Compound & Symmetry & System & Method & Remark & Surface energy [J/m²] \\
\hline
PdCoSi$_2$ & P2$_1$ & (001) surface plane, slab thickness = 4.6 Å & revPBE & doubtful: it includes the strain energy of another functional's geometry & 0.9 \\
Cd5S4Se & R3m & (11-20) surface, 4.2 Å film & PBE & - & 0.3 \\
SnSiC$_2$ & P6$_3$mc & (10-10) surface plane, slab thickness = 14.5 Å & MACE-MPA-0+D3(BJ) (machine-learned potential) & - & 1.3 \\
PtSTe & P3m1 & (11-20) surface plane, slab thickness = 5.8 Å & PET-MAD-S 1.6 (machine-learned potential) & - & 0.9 \\
TiB & Pnma & (010) surface, 6.1 Å film & PET-MAD-S 1.6 (machine-learned potential) & - & 3.3 \\
GeSiO$_4$ & P2$_1$ & (001) surface plane, slab thickness = 14.1 Å & PET-OMat-S (machine-learned potential) & - & 1.4 \\
Ru$_2$LaP$_2$ & I4/mmm & (101) surface plane, slab thickness = 11.3 Å & PBEsol & - & 1.8 \\
A7 antimony & - & (0001) surface plane, slab thickness = 3.7 Å & PET-OMat-S (machine-learned potential) & - & 0.2 \\